When the tantalum-carbon pair (TaHf–CO) in m-HfO₂ (charge -1, on the O site with 4 Hf at 2.14 to 2.25 Å, atom: C with 1 Ta at 1.96 Å and 3 Hf at 2.17 to 2.22 Å, part of the defect) is calculated with HSE06 ΔSCF on r²SCAN geometries (remark: such values missed their lab check), the core-level C 1s binding-energy shift (relative to interstitial C at charge +4) is -11.75 eV.

We ran HSE06 ΔSCF on r²SCAN+rVV10 geometries on a C atom (in C5H5Mg; bonded to H, 2 C and Mg; one of 5 alike) of the adsorbed product of the step Si-H* + MgCp2 → Si-Mg(C5H5)* + CpH on dimerized (100) surface of Si₀.₅Ge₀.₅ with (2×1) periodicity and one hydrogen atom adsorbed on each dimer atom (coverage 0.82 per nm²) (remark: not checked against measurements; one random arrangement of the alloy; the product may have lower forms) and found that its core-level C 1s binding-energy shift (relative to C bonded to H, 2 C and Mg in gaseous MgCp2) is -0.52 eV.

We ran HSE06 ΔSCF on r²SCAN+rVV10 geometries on a C atom (in a molecule with no bond to the surface; bonded to 3 H and C; one of 3 alike) of intact adsorbed (2,4-dimethylpentadienyl)(ethylcyclopentadienyl)ruthenium on β-Si3N4(0001) with 6.0 NH2 and 6.0 NH per nm² (coverage 0.67 per nm²) (remark: not checked against measurements) and found that its core-level C 1s binding-energy shift (relative to C bonded to 3 H and C in gaseous Ru(EtCp)(dmpd), C-C 1.50 Å) is -0.46 eV.

We ran RPBE ΔSCF on r²SCAN+rVV10 geometries on a C atom (in C8H23N2Si; bonded to 3 H and C; 3.9 Å above the adsorbate-free surface's top heavy atom; one of 2 alike) of reacted SiH2(NEt2)2 (turned into C8H23N2Si (with H from the slab, on Ru)) on Ru(0001), with a full layer of H in fcc hollows (coverage 0.63 per nm²) (remark: not checked against measurements; other products may be lower; the hole is probably overscreened in this small cell) and found that its core-level C 1s binding-energy shift (relative to C bonded to 3 H and C in gaseous SiH2(NEt2)2, after adding the adsorbate-free surface's work function) is -0.38 eV.

When a C atom (bonded to O and 2 C; one of 2 alike) of intact adsorbed acetylacetone (enol) on clean Cu₂O(111) (coverage 0.81 per nm²) is calculated with r²SCAN ΔSCF on r²SCAN+rVV10 geometries (remark: not checked against measurements; another termination may be more stable; the surface is metastable, as it has a lower form; includes a rearrangement of the slab; less sure, as electrons probably drifted into a level that the hole pulls down), the core-level C 1s binding-energy shift (relative to C bonded to O and 2 C in gaseous Hacac, C-O 1.25 Å, C-C 1.43 to 1.50 Å) is -1.28 eV and the final-state (screening) part of the C 1s shift (relative to C bonded to O and 2 C in gaseous Hacac, C-O 1.25 Å, C-C 1.43 to 1.50 Å) is -2.77 eV.

We ran r²SCAN ΔSCF on r²SCAN+rVV10 geometries on a C atom (in C2H3O2; bonded to 2 O and C) of reacted acetic acid (split into C2H3O2 (on Al) and H (on O)) on AlN(0001) with 0.75 ML OH and 0.25 ML H₂O together capping every top Al atom (coverage 1.00 per nm²) (remark: not checked against measurements; the slab has an unscreened polarization field; the surface is metastable, as it has a lower form; other products may be lower; less sure, as electrons probably drifted into a level that the hole pulls down) and found that its core-level C 1s binding-energy shift (relative to C bonded to 2 O and C in gaseous AcOH) is -1.26 eV and its final-state (screening) part of the C 1s shift (relative to C bonded to 2 O and C in gaseous AcOH) is -1.72 eV.

We ran r²SCAN ΔSCF on r²SCAN+rVV10 geometries on a C atom (in C9H24HfN3; bonded to 3 H and N; one of 3 alike) of the adsorbed product of the step O-H* + Hf(NEtMe)4 → O-Hf(NEtMe)3* + HNEtMe on (2×1)-reconstructed Ge(100) surface with one Ge–OH and one Ge–H per dimer, all Ge–OH on the same side of the row (coverage 0.78 per nm²) (remark: not checked against measurements; the product may have lower forms) and found that its core-level C 1s binding-energy shift (relative to C bonded to 3 H and N in gaseous Hf(NEtMe)4, a mean over 4 such atoms) is -0.33 eV, its initial-state part of the C 1s shift (relative to C bonded to 3 H and N in gaseous Hf(NEtMe)4, a mean over 4 such atoms) is 0.47 eV and its final-state (screening) part of the C 1s shift (relative to C bonded to 3 H and N in gaseous Hf(NEtMe)4, a mean over 4 such atoms) is -0.80 eV.

When a C atom (bonded to N and 2 C, and to Ir of the surface; one of 2 alike) of intact adsorbed benzotriazole on clean (111) surface of iridium (coverage 0.98 per nm²) is calculated with RPBE ΔSCF on r²SCAN+rVV10 geometries (remark: not checked against measurements), the core-level C 1s binding-energy shift (relative to C bonded to N and 2 C in gaseous benzotriazole, a mean over 2 such atoms, after adding the adsorbate-free surface's work function) is -0.70 eV.

We ran r²SCAN ΔSCF on r²SCAN+rVV10 geometries on a C atom (bonded to O and 2 C; one of 2 alike) of intact adsorbed acetylacetone (enol) on clean (111) surface of copper (coverage 1.14 per nm²) (remark: not checked against measurements) and found that its core-level C 1s binding-energy shift (relative to C bonded to O and 2 C in gaseous Hacac, C-O 1.25 Å, C-C 1.43 to 1.50 Å, after adding the adsorbate-free surface's work function) is -2.16 eV, its initial-state part of the C 1s shift (relative to C bonded to O and 2 C in gaseous Hacac, C-O 1.25 Å, C-C 1.43 to 1.50 Å, after adding the adsorbate-free surface's work function) is 1.31 eV and its final-state (screening) part of the C 1s shift (relative to C bonded to O and 2 C in gaseous Hacac, C-O 1.25 Å, C-C 1.43 to 1.50 Å, after adding the adsorbate-free surface's work function) is -3.47 eV.

When a C atom (in C5H14OSbSiTe; bonded to 3 H and Si; one of 3 alike) of the adsorbed product of the step O-Sb(OEt)2* + Te(SiMe3)2 → O-Sb(OEt)(Te(SiMe3))* + SiMe3(OEt) (earlier: Sb(OEt)3 binds at O-H and loses OEt as EtOH) on hydroxylated α-cristobalite SiO₂(101) (single silanols, 4.9 OH/nm²) (coverage 0.61 per nm²) is calculated with r²SCAN ΔSCF on r²SCAN+rVV10 geometries (remark: not checked against measurements; the product may have lower forms; less sure, as electrons probably drifted into a level that the hole pulls down), the core-level C 1s binding-energy shift (relative to C bonded to 3 H and Si in gaseous Te(SiMe3)2) is -0.02 eV and the final-state (screening) part of the C 1s shift (relative to C bonded to 3 H and Si in gaseous Te(SiMe3)2) is -0.51 eV.

When a C atom (bonded to 4 C; one of 2 alike) of intact adsorbed 2,2,6,6-tetramethyl-3,5-heptanedione (enol) on clean (110) surface of molybdenum (coverage 0.65 per nm²) is calculated with PBEsol ΔSCF on r²SCAN+rVV10 geometries (remark: not checked against measurements), the core-level C 1s binding-energy shift (relative to C bonded to 4 C in gaseous Hthd, a mean over 2 such atoms, after adding the adsorbate-free surface's work function) is -0.69 eV.

We ran r²SCAN ΔSCF on r²SCAN+rVV10 geometries on a C atom (bonded to 2 H and 2 C) of intact adsorbed CpH on bare, unpassivated NiSi(010) (space group No. 62, Pnma setting, b shortest) (coverage 0.89 per nm²) (remark: not checked against measurements; the thin slab distorts; the surface is metastable, as it has a lower form) and found that its core-level C 1s binding-energy shift (relative to C bonded to 2 H and 2 C in gaseous CpH, after adding the adsorbate-free surface's work function) is -1.76 eV, its initial-state part of the C 1s shift (relative to C bonded to 2 H and 2 C in gaseous CpH, after adding the adsorbate-free surface's work function) is 0.81 eV and its final-state (screening) part of the C 1s shift (relative to C bonded to 2 H and 2 C in gaseous CpH, after adding the adsorbate-free surface's work function) is -2.57 eV.

When a C atom (bonded to H, C and N; one of 2 alike) of intact adsorbed 1,3-dimethylimidazol-2-ylidene on hydroxylated (001) surface of anatase TiO₂ with 4.7 terminal OH groups per nm² (coverage 0.78 per nm²) is calculated with r²SCAN ΔSCF on r²SCAN+rVV10 geometries (remark: not checked against measurements; the real surface's full reconstruction is left out; at best metastable, as a reacted form is lower), the core-level C 1s binding-energy shift (relative to C bonded to H, C and N in gaseous IMe) is 0.51 eV, the initial-state part of the C 1s shift (relative to C bonded to H, C and N in gaseous IMe) is 1.61 eV and the final-state (screening) part of the C 1s shift (relative to C bonded to H, C and N in gaseous IMe) is -1.10 eV.

We ran PBEsol ΔSCF on r²SCAN+rVV10 geometries on a C atom (in CH3O; bonded to 3 H and O) of reacted MeOH (split into CH3O (on Al) and H (on O)) on bare amorphous Al₂O₃ substrate (coverage 0.90 per nm²) (remark: not checked against measurements; one small patch, and a learned potential made the glass; other products may be lower) and found that its core-level C 1s binding-energy shift (relative to C bonded to 3 H and O in gaseous MeOH) is -0.78 eV.

We ran r²SCAN ΔSCF on r²SCAN+rVV10 geometries on a C atom (in C4H10AlO; bonded to H, O and 2 C) of the adsorbed product of the step AlMe2(OiPr) → AlMe(OiPr)* + Me* on clean (111) surface of aluminum (coverage 0.91 per nm²) (remark: not checked against measurements; the product may have lower forms) and found that its core-level C 1s binding-energy shift (relative to C bonded to H, O and 2 C in gaseous AlMe2(OiPr), after adding the adsorbate-free surface's work function) is -0.95 eV, its initial-state part of the C 1s shift (relative to C bonded to H, O and 2 C in gaseous AlMe2(OiPr), after adding the adsorbate-free surface's work function) is 1.15 eV and its final-state (screening) part of the C 1s shift (relative to C bonded to H, O and 2 C in gaseous AlMe2(OiPr), after adding the adsorbate-free surface's work function) is -2.10 eV.

When a C atom (bonded to H, N and C; one of 2 alike) of intact adsorbed pyridine on hydroxylated wurtzite ZnO(0001), with 5.6 bridging OH per nm² (coverage 0.92 per nm²) is calculated with PBEsol ΔSCF on r²SCAN+rVV10 geometries (remark: not checked against measurements; the slab has an unscreened polarization field; a bond of the surface opens; less sure, as electrons probably drifted into a level that the hole pulls down), the core-level C 1s binding-energy shift (relative to C bonded to H, N and C in gaseous pyridine) is -1.61 eV.

When a C atom (bonded to 3 H and N) of intact adsorbed HNEtMe on clean TiN(100) (coverage 0.86 per nm²) is calculated with RPBE ΔSCF on r²SCAN+rVV10 geometries (remark: not checked against measurements; the hole is probably overscreened in this small cell), the core-level C 1s binding-energy shift (relative to C bonded to 3 H and N in gaseous HNEtMe, after adding the adsorbate-free surface's work function) is -1.64 eV.

When a C atom (bonded to O and Co) of intact adsorbed CoCp(CO)2 on bare, unpassivated (-111) surface of the monoclinic polymorph of ZrO₂ (coverage 0.75 per nm²) is calculated with HSE06 ΔSCF on r²SCAN+rVV10 geometries (remark: not checked against measurements; less sure, as electrons probably drifted into a level that the hole pulls down), the core-level C 1s binding-energy shift (relative to C bonded to O and Co in gaseous CoCp(CO)2) is -1.47 eV.

When a C atom (in C6H14N; bonded to 3 H and C; one of 4 alike) of the adsorbed product of the step SiH3(NiPr2) → SiH3* + NiPr2* on clean (0001) surface of cobalt (coverage 1.19 per nm²) is calculated with PBEsol ΔSCF on r²SCAN+rVV10 geometries (remark: not checked against measurements; the product may have lower forms), the core-level C 1s binding-energy shift (relative to C bonded to 3 H and C in gaseous SiH3(NiPr2), after adding the adsorbate-free surface's work function) is -0.82 eV.

We ran r²SCAN ΔSCF on Sc on Si's site next to interstitial H in 4H-SiC (space group P63mc) (4H polytype, charge -2, on the Si site with 4 C at 1.88 to 1.89 Å, atom: C with 3 Si at 1.80 to 1.83 Å and 1 Sc at 2.13 Å, 2.1 Å from the defect) (remark: such values missed their lab check) and found that its core-level C 1s binding-energy shift (relative to the same site in the perfect crystal) is -1.95 eV, its core-level C 1s binding-energy shift (relative to the mean over C's sites in the perfect crystal) is -1.97 eV, its initial-state part of the C 1s shift (relative to the same site in the perfect crystal) is -1.87 eV and its final-state (screening) part of the C 1s shift (relative to the same site in the perfect crystal) is -0.08 eV.

We ran HSE06 ΔSCF on a C atom (bonded to 1 H at 1.10 Å and 3 Si at 1.89 Å; bonded to the added H; 3.0 Å into the 4H-SiC from the interface) at interstitial H (charge +1; 2.1 Å into the 4H-SiC from the interface) in a stack of SiO₂/4H-SiC(1-100) (remark: atoms' shifts narrowly missed their lab check; one small model of the interface) and found that its core-level C 1s binding-energy shift (relative to the same atom without the defect) is 1.14 eV.

We ran HSE06 ΔSCF on r²SCAN+rVV10 geometries on a C atom (in C3H7O; bonded to 3 H and C; C-C 1.53 Å) of reacted iPrOH (split into C3H7O (on Ga) and H (on N)) on bare GaN(10-10) (coverage 1.01 per nm²) (remark: not checked against measurements; other products may be lower) and found that its core-level C 1s binding-energy shift (relative to C bonded to 3 H and C in gaseous iPrOH, a mean over 2 such atoms) is -1.34 eV.

We ran PBEsol ΔSCF on r²SCAN+rVV10 geometries on a C atom (in C2H6GaO; bonded to 3 H and C) of the adsorbed product of the step O-GaEt2* + H2O → O-GaEt(OH)* + C2H6 (earlier: GaEt3 binds at O-H and loses Et as C2H6) on (111) facet of In₂O₃ in the bixbyite structure, hydroxylated to 3.4 bridging OH per nm² (coverage 0.56 per nm²) (remark: not checked against measurements; the product may have lower forms) and found that its core-level C 1s binding-energy shift (relative to C bonded to 3 H and C in gaseous GaEt3) is -1.33 eV.

When a C atom (bonded to H and 2 C; C-C 1.41 to 1.42 Å) of intact adsorbed Pt(MeCp)Me3 on amorphous InGaZnO4 with 6.9 OH per nm² (coverage 0.86 per nm²) is calculated with PBEsol ΔSCF on r²SCAN+rVV10 geometries (remark: not checked against measurements; one small patch, and a learned potential made the glass; the surface is metastable, as it has a lower form; partly dissociated, with a bond stretched by over 18%; a bond of the surface opens), the core-level C 1s binding-energy shift (relative to C bonded to H, 2 C and Pt in gaseous Pt(MeCp)Me3, 1.41, 1.43 and 2.33 Å from its heavy neighbours) is -1.40 eV.

We ran HSE06 ΔSCF on r²SCAN geometries on the carbon-tin pair (Cᵢ–Sn_C) in diamond (C) (charge -2, atom: C with 3 C at 1.32 to 1.38 Å and 1 Sn at 2.46 Å, part of the defect) (remark: such values missed their lab check; one k-point can split like atoms by about 0.3 eV) and found that its core-level C 1s binding-energy shift (relative to the perfect crystal) is -7.61 eV.

When a C atom (in C9H17HfN2; bonded to H, 2 C and Hf; one of 5 alike) of the adsorbed product of the step HfCp(NMe2)3 → Hf(C5H5)(NMe2)2* + NMe2* on clean Si(100)-p(2×2) with buckled dimers (coverage 0.85 per nm²) is calculated with PBEsol ΔSCF on r²SCAN+rVV10 geometries (remark: not checked against measurements; the product may have lower forms), the core-level C 1s binding-energy shift (relative to C bonded to H, 2 C and Hf in gaseous HfCp(NMe2)3) is 0.08 eV.

When a C atom (in C14H17Ru; bonded to 2 H and 2 C; one of 2 alike) of reacted Ru(EtCp)2 (split into C14H17Ru (on Ta) and H (on Ta)) on bare Ta(110) (coverage 0.81 per nm²) is calculated with r²SCAN ΔSCF on r²SCAN+rVV10 geometries (remark: not checked against measurements; other products may be lower; a charge-transfer final state, so the main line may lie higher), the core-level C 1s binding-energy shift (relative to C bonded to 2 H and 2 C in gaseous Ru(EtCp)2, after adding the adsorbate-free surface's work function) is -0.28 eV and the final-state (screening) part of the C 1s shift (relative to C bonded to 2 H and 2 C in gaseous Ru(EtCp)2, after adding the adsorbate-free surface's work function) is -1.79 eV.

When a C atom (bonded to 3 H and Si; one of 3 alike) of intact adsorbed SiMe3(NMe2) on bare CoSi2(111), ending in a Si-Co-Si trilayer (coverage 0.91 per nm²) is calculated with PBEsol ΔSCF on r²SCAN+rVV10 geometries (remark: not checked against measurements; the hole is probably overscreened in this small cell), the core-level C 1s binding-energy shift (relative to C bonded to 3 H and Si in gaseous SiMe3(NMe2), after adding the adsorbate-free surface's work function) is -0.14 eV.

When a C atom (bonded to H, 2 C and Ru; C-C 1.49 to 1.50 Å, C-Ru 2.16 Å) of intact adsorbed RuCp2 on clean (111) surface of rhodium (coverage 1.01 per nm²) is calculated with RPBE ΔSCF on r²SCAN+rVV10 geometries (remark: not checked against measurements; partly dissociated, with a bond stretched by over 18%; at best metastable, as a reacted form is lower), the core-level C 1s binding-energy shift (relative to C bonded to H, 2 C and Ru in gaseous RuCp2, after adding the adsorbate-free surface's work function) is -1.34 eV.

We ran r²SCAN ΔSCF on the tungsten-carbon pair (WHf–CO) in ordered Hf₀.₅Zr₀.₅O₂ (space group #7) (polar orthorhombic phase, Hf and Zr in alternate (001) planes, charge -2, on the O site with 2 Hf at 2.13 to 2.25 Å and 2 Zr at 2.13 to 2.26 Å, atom: C with 1 W at 1.87 Å, 2 Zr at 2.19 to 2.26 Å and 1 Hf at 2.25 Å, part of the defect) (remark: such values missed their lab check) and found that its core-level C 1s binding-energy shift (relative to C on O's site at charge -2) is 1.07 eV, its initial-state part of the C 1s shift (relative to C on O's site at charge -2) is 1.06 eV and its final-state (screening) part of the C 1s shift (relative to C on O's site at charge -2) is 0.01 eV.

When a C atom (in C8H23N4Zr; bonded to 3 H and N; one of 7 alike) of reacted Zr(NMe2)4 (split into C8H23N4Zr (on W) and H (on W)) on clean (110) surface of tungsten (coverage 0.88 per nm²) is calculated with PBEsol ΔSCF on r²SCAN+rVV10 geometries (remark: not checked against measurements; other products may be lower), the core-level C 1s binding-energy shift (relative to C bonded to 3 H and N in gaseous Zr(NMe2)4, a mean over 8 such atoms, after adding the adsorbate-free surface's work function) is -0.56 eV.

When a C atom (in C6H18N3Ti; bonded to 3 H and N; one of 6 alike) of the adsorbed product of the step O-H* + Ti(NMe2)4 → O-Ti(NMe2)3* + HNMe2 on OH-terminated β-Ga₂O₃(010) with 5.8 terminal and 5.8 bridging hydroxyls per nm² (coverage 0.73 per nm²) is calculated with r²SCAN ΔSCF on r²SCAN+rVV10 geometries (remark: not checked against measurements; the product may have lower forms), the core-level C 1s binding-energy shift (relative to C bonded to 3 H and N in gaseous Ti(NMe2)4, a mean over 8 such atoms) is -0.31 eV, the initial-state part of the C 1s shift (relative to C bonded to 3 H and N in gaseous Ti(NMe2)4, a mean over 8 such atoms) is 0.55 eV and the final-state (screening) part of the C 1s shift (relative to C bonded to 3 H and N in gaseous Ti(NMe2)4, a mean over 8 such atoms) is -0.86 eV.